Calculated properties

1. methylated amorphous SiO2 (a model of SiOCH), with 2.8 Si-CH3 and 1.4 OH per nm², SiH2I2 adsorbed on a full inhibitor layer of (dimethylamino)trimethylsilane (bound by SiMe3(NMe2) + H* → SiC3H9* + C2H7N; 0.7 per nm²), 1.45 nm² cell: optB88-vdW//r²SCAN+rVV10 (remark: not checked against measurements; one patch of a glass that a learned potential made; the slab may have a lower form) molecular adsorption energy (negative if bound) -0.72 eV
2. amorphous HfO2 with 6.7 OH per nm², methoxo(methyl)bis(methylcyclopentadienyl)hafnium adsorbed on a full inhibitor layer of (dimethylamino)trimethylsilane (bound by SiMe3(NMe2) + H* → SiC3H9* + C2H7N; 2.5 per nm²), 1.19 nm² cell: HSE06-D3(BJ)//r²SCAN+rVV10 (remark: not checked against measurements; includes a rearrangement of the surface; one patch of a glass that a learned potential made) molecular adsorption energy (negative if bound) -0.93 eV
3. amorphous WO3 with 4.1 OH per nm² (a model of tungsten's native oxide), bis(ethylcyclopentadienyl)ruthenium adsorbed, 1.46 nm² cell: optB88-vdW//r²SCAN+rVV10 (remark: not checked against measurements; one patch of a glass that a learned potential made) molecular adsorption energy (negative if bound) -1.34 eV
4. amorphous TiO2 with 4.1 OH/nm², tricarbonyl(trimethylenemethane)ruthenium adsorbed on a full inhibitor layer of trimethoxy(propyl)silane (bound by Si(nPr)(OMe)3 + H* → SiC5H13O2* + CH4O; 2.0 per nm²), less one molecule per cell,, 1.46 nm² cell: HSE06-D3(BJ)//r²SCAN+rVV10 (remark: not checked against measurements; one patch of a glass that a learned potential made) molecular adsorption energy (negative if bound) -0.92 eV
5. clean TiN(100) surface, bis(ethylbenzene)molybdenum adsorbed on a full inhibitor layer of butylphosphonic acid (bound by BuPO3H2 → PC4H10O3* + ½ H2; 5.6 per nm²), less one molecule per cell,, 1.78 nm² cell: optB88-vdW//r²SCAN+rVV10 (remark: not checked against measurements; its electronic state is in doubt) molecular adsorption energy (negative if bound) -0.78 eV
6. bare Ru(0001), (2,4-dimethylpentadienyl)(ethylcyclopentadienyl)ruthenium adsorbed on a full inhibitor layer of butanethiol (bound by BuSH → C4H9S* + ½ H2; 5.7 per nm²), 1.57 nm² cell: r²SCAN+rVV10 (remark: not checked against measurements) molecular adsorption energy (negative if bound) -0.54 eV
7. pristine W(110), tetrakis(dimethylamido)hafnium adsorbed on a full inhibitor layer of C6H6 (bound by C6H6 → C6H5* + ½ H2; 2.7 per nm²), 1.48 nm² cell: r²SCAN+rVV10 (remark: not checked against measurements) molecular adsorption energy (negative if bound) -0.96 eV
8. a-Si3N4 with an areal density of 4.3 per nm² for NH2 and 4.3 per nm² for NH, acetic acid adsorbed, 1.16 nm² cell: r²SCAN+rVV10 (remark: not checked against measurements; one patch of a glass that a learned potential made; the slab has a lower form) molecular adsorption energy (negative if bound) -1.02 eV
9. Cu2O(100) with a bridging OH density of 5.6 nm⁻², as a model of the native oxide on Cu, tetrakis(dimethylamido)zirconium adsorbed, 1.43 nm² cell: r²SCAN+rVV10 (remark: not checked against measurements; includes a rearrangement of the surface) molecular adsorption energy (negative if bound) -1.81 eV
10. pristine Mo(110), methanesulfonic acid adsorbed, 1.12 nm² cell: RPBE//r²SCAN+rVV10 (remark: not checked against measurements; a lower, reacted state exists) molecular adsorption energy (negative if bound) -0.01 eV
11. pristine Cu(111), H2O adsorbed on a full inhibitor layer of ethanol (bound by EtOH → C2H5O* + ½ H2; 4.7 per nm²), 1.48 nm² cell: rev-vdW-DF2//r²SCAN+rVV10 (remark: r2SCAN+rVV10 missed its lab check on layers' densities and losses; includes a rearrangement of the surface) molecular adsorption energy (negative if bound) -0.45 eV
12. amorphous Al2O3 with 7.2 OH per nm², bis(tert-butylimido)bis(dimethylamido)molybdenum adsorbed on a full inhibitor layer of ethanol (bound by EtOH + OH* → C2H5O* + H2O; 5.4 per nm²), 1.11 nm² cell: ωB97M-V//r²SCAN+rVV10 (remark: not checked against measurements; crowded by its periodic images; one patch of a glass that a learned potential made; the slab has a lower form) molecular adsorption energy (negative if bound) -0.96 eV